Computed values

Within PBEsol, tetragonal Ti8Si in I4/mmm, No. 139 is found to have a density of electronic states g(E) within roughly 0.2 eV on either side of the Fermi level of 1.189 states/eV per atom, a G_Hill of 48.30 GPa, a Young's modulus E in the Hill approximation of 128.6 GPa, an elastic stiffness c11 of 189.4 GPa, an elastic stiffness c12 of 87.90 GPa and an elastic stiffness c13 of 105.4 GPa.

Within vdW-DF-C09, CsRb4Br5 in I4/mmm is found to have a me* of 0.37 m_0.

tetragonal Co4Zn in I4/m, No. 87 was studied in PBEsol, where its vt (polycrystal) equals 3.061 km/s and its Debye temperature (elastic) equals 461.3 K.

Within r2SCAN, a neutral Al vacancy defect in tetragonal Ca5Mg4Al in P4/mmm, No. 123 (40-atom cell) is found to have an average outward displacement of the defect's nearest neighbors of -0.015 angstrom and a largest host-atom relaxation distance of 0.152 angstrom.

Within r2SCAN, tetragonal Ru3RhAl4(100) surface in I4/mmm, No. 139 (6.3 Å film) is found to have a surface formation energy of 2.43 J/m².

Within r2SCAN, tetragonal YRhAu2 in I-4m2, No. 119 is found to have an average volume per atom of 18.3 Å³ per atom.

triclinic Cd7SnS2Se6 in P1, No. 1 was studied in PBEsol, where its density of electronic states g(E) within roughly 0.4 eV on either side of the Fermi level equals 0.133 states/eV per atom.

Within PBEsol, the (100) surface of LaPtAuSi2 in P4/nmm (8.6 Å film) is found to have a surface formation energy of 1.46 J/m².

Within r2SCAN, a Pt-for-Pd substitution in L21 ScPd2In (1 in 16) is found to have a unit-cell edge length a of 6.533 angstrom, a mean distance between the dopant and its 8 nearest neighbours of 2.825 angstrom and a per-atom volume change ΔV/V0 of 0.038 %.

A neutral Se-on-Pt antisite in 1T-PtSe2 in P-3m1 (27-atom cell) was studied in r²SCAN+rVV10 (remark: doubtful), where its density of electronic states g(E) within roughly 0.4 eV on either side of the Fermi level equals 0.241 states/eV per atom.

trigonal ordered Ge1.5Si1.5N4 in P3, No. 143 was studied in PBEsol, where its elastic stiffness c13 equals 118.0 GPa, its elastic stiffness c33 equals 381.9 GPa, its elastic stiffness c44 equals 103.0 GPa, its polycrystalline Poisson's ratio ν (Hill average) equals 0.270 and its hardness (Vickers, empirical estimate) equals 16.51 GPa.

tetragonal VMoRu(100) surface in P4/nmm, No. 129 (12.1 Å film) was studied in r2SCAN, where its surface formation energy equals 3.07 J/m².

tetragonal MgTiTa in P4/nmm, No. 129 was studied in PBEsol, where its density of electronic states g(E) within roughly 0.4 eV on either side of the Fermi level equals 0.997 states/eV per atom, its G_Hill equals 43.96 GPa, its Young's modulus E in the Hill approximation equals 111.9 GPa, its elastic stiffness c11 equals 145.9 GPa, its elastic stiffness c12 equals 65.66 GPa and its elastic stiffness c13 equals 65.38 GPa.

Within PET-MAD-S 1.6 (machine-learned potential), Bi3SbAsSe2 in P-1 is found to have a vt (polycrystal) of 1.433 km/s and a Debye temperature (elastic) of 151.6 K.

Within r2SCAN, hexagonal TiTaAlN(11-20) surface in P-6m2, No. 187 (6.0 Å film) is found to have a density of electronic states g(E) within roughly 0.2 eV on either side of the Fermi level of 0.562 states/eV per atom.

Within PBEsol, the (110) surface of RuPtNi2Al4 in P4mm (6.4 Å film) is found to have a surface formation energy of 1.79 J/m².

tetragonal Pt2CuGa(100) surface in I4/mmm, No. 139 (7.9 Å film) was studied in PBEsol, where its WF equals 5.02 eV.

Within WC, tetragonal FeAlGe in P42/mmc, No. 131 (remark: doubtful: it includes the strain energy of another functional's geometry) is found to have an enthalpy of formation of -0.21 eV per atom.

A neutral O interstitial defect in trigonal Hf2Zr2TaS10 in P-3m1, No. 164 (45-atom cell) was studied in r²SCAN-L, where its density of electronic states g(E) within roughly 0.4 eV on either side of the Fermi level equals 0.211 states/eV per atom.

Within sX-LDA, the (010) surface of Sr3As2 in Immm (6.0 Å film) (remark: doubtful: it includes the strain energy of another functional's geometry) is found to have a surface formation energy of 0.44 J/m².

A neutral Si vacancy defect (site 4 of 8) in monoclinic Zr3Ti4NiSi8 in Pm, No. 6 (32-atom cell) was studied in LDA, where its density of electronic states g(E) within roughly 0.4 eV on either side of the Fermi level equals 0.615 states/eV per atom.

CsLiCu2Br4 in I222 was studied in HSE06 (remark: doubtful: two programs disagree under PBEsol), where its lattice parameter b equals 8.686 angstrom.

Within PET-OMAD-S (machine-learned potential), a neutral Nb vacancy defect in cubic Nb3Mo13 in Pm-3m, No. 221 (32-atom cell, Mo-rich) is found to have an E_f of 3.35 eV.

orthorhombic IrSi was studied in r²SCAN-L, where its density of electronic states g(E) within roughly 0.2 eV on either side of the Fermi level equals 0.438 states/eV per atom.